Simulation summary

CsHf2TaS6 (P63/mcm) by r²SCAN → density 4.97 g/cm³, energy above competing phases 55 meV/atom, cohesive energy 5.55 eV/atom, states at Fermi level 0.37 per eV per atom
Sc3Zr4N8 (C2/m) by r²SCAN → density 5.43 g/cm³, energy above competing phases 59 meV/atom, cohesive energy 6.81 eV/atom, states at Fermi level 0.13 per eV per atom
CsNb16Si4Te16 (C2/m) by r²SCAN+rVV10 → density 6.30 g/cm³, energy above competing phases -27 meV/atom, cohesive energy 5.31 eV/atom, states at Fermi level 0.12 per eV per atom
SrSiO3 (P63/mmc) by r²SCAN → density 4.71 g/cm³, cohesive energy 6.03 eV/atom [measured: SrSiO3 (hexagonal SrSiO3): density 3.65 g/cm³ (single crystal)]
ordered GeSe1.5S0.5 (I4_1/acd) by r²SCAN+rVV10 → density 4.27 g/cm³, energy above competing phases 7 meV/atom, cohesive energy 3.52 eV/atom
Cu10MnPd(PO4)4 (P1) by r²SCAN → density 5.12 g/cm³, energy above competing phases 159 meV/atom, cohesive energy 4.59 eV/atom
Sc3C2Cl (P6_3/mmc) by r²SCAN → density 3.59 g/cm³, energy above competing phases -65 meV/atom, cohesive energy 5.97 eV/atom
YGa2 (I4_1/amd) by r²SCAN → density 6.06 g/cm³, energy above competing phases 14 meV/atom, cohesive energy 4.03 eV/atom, states at Fermi level 0.43 per eV per atom
CsMg2(BF4)5 (R3m) by r²SCAN → density 2.71 g/cm³, energy above competing phases 36 meV/atom, cohesive energy 5.13 eV/atom
IrPd11Au4Sn13Sb3 (P3m1) by LDA → density 10.62 g/cm³, energy above competing phases 28 meV/atom, states at Fermi level 0.48 per eV per atom
Tl3Si26 (R3m) by r²SCAN+rVV10 → density 3.61 g/cm³, energy above competing phases 42 meV/atom, cohesive energy 4.52 eV/atom, states at Fermi level 0.06 per eV per atom
Ho5Th3Os2Al2 (F-43m) by r²SCAN → density 10.55 g/cm³, states at Fermi level 0.847 per eV per atom
RaHfN2 (P4/nmm) by r²SCAN+rVV10 → density 9.70 g/cm³, energy above competing phases -124 meV/atom, cohesive energy 6.02 eV/atom
CaNdAlO4 (Pnma) by r²SCAN → density 4.47 g/cm³, energy above competing phases 34 meV/atom [measured: CaNdAlO4 (K2NiF4 type, I4/mmm): density 5.52 g/cm³]
chalcopyrite ZnSiP2 (I-42d) by r²SCAN+rVV10 → density 3.44 g/cm³, energy above competing phases -161 meV/atom, cohesive energy 3.79 eV/atom [measured: density 3.39 g/cm³ (X-ray)]
Ti3CuC2 MAX phase by PBEsol → density 5.45 g/cm³, energy above competing phases 93 meV/atom, states at Fermi level 0.84 per eV per atom
Ba2Hf6N9 (P-31m) by r²SCAN → density 9.77 g/cm³, cohesive energy 6.77 eV/atom, states at Fermi level 0.105 per eV per atom
Ga16V2O29 (P321) by r²SCAN+rVV10 → density 5.73 g/cm³, energy above competing phases 38 meV/atom, cohesive energy 5.13 eV/atom
dimanganese arsenide (P-43m) by r²SCAN → density 6.37 g/cm³, energy above competing phases 25 meV/atom, cohesive energy 3.45 eV/atom, states at Fermi level 0.41 per eV per atom
ZrSn2 (P6_222) by HSE06 → density 8.08 g/cm³, energy above competing phases 10 meV/atom
YIn7O12 (R-3) by r²SCAN → density 6.94 g/cm³, energy above competing phases 32 meV/atom, cohesive energy 4.82 eV/atom
Ag8Hg3HfSn3TcTe8Se8 (C2) by r²SCAN+rVV10 → density 6.52 g/cm³, energy above competing phases 167 meV/atom, cohesive energy 3.10 eV/atom
LiNb12C9O6 (C2/m) by r²SCAN → density 6.79 g/cm³, cohesive energy 7.16 eV/atom, states at Fermi level 0.145 per eV per atom
Ba2Cu2ThSe5 (C2/m) by r²SCAN → density 6.36 g/cm³, energy above competing phases -18 meV/atom, cohesive energy 4.72 eV/atom
Cr3O5 (Cmcm) by r²SCAN → density 4.59 g/cm³, energy above competing phases 50 meV/atom, cohesive energy 5.37 eV/atom, states at Fermi level 0.59 per eV per atom
CuPS (Pbcn) by r²SCAN → density 4.06 g/cm³, energy above competing phases 4 meV/atom, cohesive energy 3.71 eV/atom
tantalum ditelluride (C2/m) by r²SCAN+D4 → density 8.89 g/cm³, energy above competing phases -43 meV/atom, states at Fermi level 0.28 per eV per atom [measured: TaTe2 (monoclinic, C2/m): density 9.4 g/cm³ (298 K)]
barium ruthenate (P6_3/mmc) by r²SCAN → density 6.78 g/cm³, energy above competing phases 11 meV/atom, cohesive energy 5.41 eV/atom, states at Fermi level 0.25 per eV per atom
Cu8TiTe4I4 (F-43m) by PBEsol → density 6.24 g/cm³, energy above competing phases 49 meV/atom
Sc2NH2 (R-3m) by vdW-DF-cx → density 3.04 g/cm³, energy above competing phases 173 meV/atom, states at Fermi level 0.32 per eV per atom
Gd8V7O24 (P-1) by r²SCAN → density 7.35 g/cm³, energy above competing phases 28 meV/atom
MgSc2O4 (Fd-3m) by r²SCAN+rVV10 → density 3.57 g/cm³, energy above competing phases 53 meV/atom, cohesive energy 6.69 eV/atom